Simulation summary

HSE06 on r2SCAN geometries predicts that an In atom (bonded to 6 O; 2.57 Å from the defect) at interstitial H (charge -1; as a hydroxyl; nearest metals In at 2.6 Å, In at 2.6 Å, Zn at 2.8 Å, In at 2.9 Å and Zn at 3.1 Å) in amorphous phase of In-Ga-Zn-O with 2:1:2 cation stoichiometry (remark: such values missed their lab check, which had only other elements; a learned potential made the glass; it may ionize in a larger cell; metals trap two of the electrons, and in HSE06 such forms are almost never as stable as charge +1) has a QCC C_Q for In-115 of -202 MHz.
HSE06 on r2SCAN geometries gives an In atom (bonded to 5 O; 3.16 Å from the defect) at interstitial H (charge +1; as a hydroxyl; nearest metals Zn at 2.3 Å, In at 2.6 Å, In at 2.7 Å, In at 2.8 Å and In at 3.0 Å) in In-Zn-O in the amorphous phase (In:Zn at. ratio 2:1) (remark: such values missed their lab check, which had only other elements; a learned potential made the glass) a QCC C_Q for In-115 of 192 MHz.
r2SCAN meta-GGA predicts that an In atom (bonded to 5 O at 2.04 to 2.21 Å) in amorphous phase of In-Ga-Zn-O with 3:1:1 cation stoichiometry (pristine structure from quench run 8) (remark: such values missed their lab check, which had only other elements; a learned potential made the glass) has a QCC C_Q for In-115 of 88 MHz and a η_Q of 0.80.
r2SCAN meta-GGA predicts that an In atom (bonded to 6 O; to 5 O without the defect; 2.88 Å from the defect) at interstitial H (charge -1; as a hydroxyl; nearest metals In at 2.6 Å, In at 2.7 Å, In at 2.7 Å, In at 2.7 Å and In at 2.9 Å) in non-crystalline In₂O₃ (remark: such values missed their lab check, which had only other elements; a learned potential made the glass; it may ionize in a larger cell; metals trap two of the electrons, and in HSE06 such forms are almost never as stable as charge +1) has a QCC C_Q for In-115 of -213 MHz and a η_Q of 0.37.